Compound & Space group & System & Method & Remark & Result \\
\hline
Ga$_4$PAsBi$_2$ & Cm & - & DFT-LDA & - & electronic density of states near the Fermi level (within about 0.4 eV) 0.140 states/eV per atom \\
Nb$_3$TaC$_2$N$_2$ & Pmm2 & m/n superlattice, m = 1, n = 1 & DFT (PBE) & - & ΔE$_f$ -0.85 eV atom⁻¹ \\
BiSnSbTe$_4$ & - & ultrathin sheet, untwisted bilayer, Te over a subsurface Te site of the other layer & rev-vdW-DF2 & doubtful & valence band maximum below the vacuum level 5.04 eV \\
cadmium diiodide & - & ultrathin sheet & DFT (PBE) & doubtful: it includes the strain energy of another functional's geometry & ΔE$_f$ -0.73 eV atom⁻¹ \\